Task: estimate the DFT-PBEsol result for Cu on Ru(0001)-supported pseudomorphic bilayer Mo (one adatom) (remark: the same calculation in r2SCAN+rVV10 missed its lab check on metal adatoms; the adatom is partly embedded, or the surface buckles under it; probably depends on the cell's size; the added element's arrangement is assumed).
Answer: E_ads (vs. isolated atom, negative = bound) -3.758 eV

Q: What does transition-state theory with Eckart tunneling on PBE0-D3(BJ)//ωB97X-D3(BJ) give for the gas-phase protolysis TiCpCl3 + HCl → TiCl4 + CpH (remark: the same calculation in ωB97M-V missed its lab check on rates)?
A: The log₁₀ of the rate coefficient in cm³ molecule⁻¹ s⁻¹ at 100 °C in the high-pressure limit is -32.3, the log₁₀ of the rate coefficient in cm³ molecule⁻¹ s⁻¹ at 200 °C in the high-pressure limit is -28.4, the log₁₀ of the rate coefficient in cm³ molecule⁻¹ s⁻¹ at 300 °C in the high-pressure limit is -25.9 and the log₁₀ of the rate coefficient in cm³ molecule⁻¹ s⁻¹ at 400 °C in the high-pressure limit is -24.0.

Q: What does PBEsol on HSE06 geometries give for Ga on Zr's site next to interstitial F in monoclinic ZrO2 (P21/c) (charge -1, spin 1/2, about C1 symmetry, nucleus: F with 3 Zr at 2.15 to 2.68 Å and 3 O at 2.38 to 2.45 Å, part of the defect, 2.38 Å from the atom with the most spin) (remark: this charge is never the stable one)?
A: The spin density integrated over the atom's Voronoi cell is 0.002 electrons.

Task: estimate the r2SCAN+rVV10 result for the band of the Hf-O stretch of O bonded to Hf and In (mixed with the bend of OH bonded to Si; one mode per cell) at the reacting site after the step In-O-H* + HfCl4 → In-O-HfCl3* + HCl (earlier: InMe3 binds at O-H and loses Me as CH4, then H2O replaces the grafted group's Me with OH, releasing CH4 (twice)) on low-cristobalite SiO2(101) (single-silanol coverage: 4.9 nm⁻²) (cell area 1.6 nm²) (remark: not checked against measurements; the product may have lower forms).
Answer: per-cell infrared absorption intensity for light polarized normal to the surface 86 km/mol

Q: What does optB88-vdW on rev-vdW-DF2 geometries give for an ordered monolayer of the thiol C8H18S (R-SH → RS* + ½ H2, R = octyl) on bare TiC(100) (4.29 molecules per nm², 2 per cell) (remark: not checked against measurements; noisy by about 0.05 eV)?
A: The substrate workfunction (WF) before SAM deposition is 4.70 eV.

Task: estimate the r2SCAN+rVV10 result for a shorted metal/ZnO/metal structure ((0001)-oriented wurtzite film, Hf(0001) electrodes) (8 cation planes thick, hcp Hf strained to fit the film, single domain, planes counted from the interface that the polarization points away from) (remark: not checked against measurements; an interface reacted).
Answer: plane-resolved DOS at E = EF in cation plane no. 1 0.15 per eV per cation, plane-resolved DOS at E = EF in cation plane no. 2 0.0079 per eV per cation, plane-resolved DOS at E = EF in cation plane no. 3 0.00067 per eV per cation, plane-resolved DOS at E = EF in cation plane no. 4 4.1e-05 per eV per cation, plane-resolved DOS at E = EF in cation plane no. 5 6.9e-05 per eV per cation and plane-resolved DOS at E = EF in cation plane no. 6 0.00093 per eV per cation

Q: What does r2SCAN+rVV10//rev-vdW-DF2 give for SiH3SiH2SiH2 adsorbed on a silicon-terminated Mo3Si(110) slab precovered with 14.8 fluorine atoms per nm² (surface cell area 1.35 nm²) (remark: the same calculation in rev-vdW-DF2 missed its lab check on clean surfaces; the surface itself rearranges; the layer rearranges into a lower form than its reference; an adsorbate has partly split; the layer has a lower arrangement that the search missed; may include a further rebuilding of the surface)?
A: The adsorption energy relative to that on the clean surface (positive = destabilized) is 1.59 eV.

Task: estimate the ωB97X-D3(BJ) result for gaseous SbMe2(OiPr)⁻ (doublet, anion of: isopropoxodimethylantimony) (remark: the ion is at best metastable).
Answer: centre-to-ligand Sb–C distance 2.164 Å, antimony–oxygen distance 2.287 Å, θ(C–Sb–C) 95 deg, smallest angle subtended at antimony by its carbon and oxygen neighbours 80 deg and maximum C–Sb–O valence angle 86 deg

Q: What does DFT-r2SCAN give for diffusion of interstitial He in VSi2 (No. 180) (He surrounded by 1 V and 2 Si at the rate-determining saddle point for three-dimensional diffusion)?
A: The He Bader charge is -0.20 e and the volume of the He atom's Bader basin is 3.7 Å³.

Q: What does TASK on r2SCAN geometries give for InGaZnO4 (R3m) with Re on 11.1% of the In sites (1.4×10²¹ cm⁻³) (crystal with Ga and Zn in separate layers, periodic array of neutral dopants, at the undoped r2SCAN lattice, no spin-orbit coupling) (remark: the same calculation in HSE06 missed its lab check)?
A: The calculated Eg(charged) − Eg(neutral) for the undoped host with as many extra electrons in jellium is -0.034 eV, the optical band gap widening (undoped host, same electron concentration, jellium background) is 1.244 eV, the electron optical effective mass (undoped host, same electron concentration, jellium background) is 0.473 mₑ and the unscreened plasma frequency of the undoped host with the same number of electrons in a jellium background is 1.99 eV.

Task: estimate the PBEsol on HSE06 geometries result for an Os_{Ga} center in GaN (charge +3, spin 1, about C3v symmetry, nucleus: Ga with 4 N at 1.94 to 1.96 Å, 4.55 Å from the atom with the most spin, mean of 3 alike).
Answer: spin density integrated over the atom's Voronoi cell 0.001 electrons

Q: What does r2SCAN+rVV10 give for the reaction Si-N + H2 → Si-H + H-N of one molecule with one Si-N bond in Si4O5N2 with an amorphous structure (one representative scissile bond of 1.73 Å making angles of 131° and 131° at N, first shells: 2 O and 2 N around the attacked Si, 3 Si around the leaving N) (remark: a learned potential made the glass)?
A: The ZPE correction to the energy of the unreacted molecule next to the bond (relative to the free gas and bare glass) is 0.07 eV.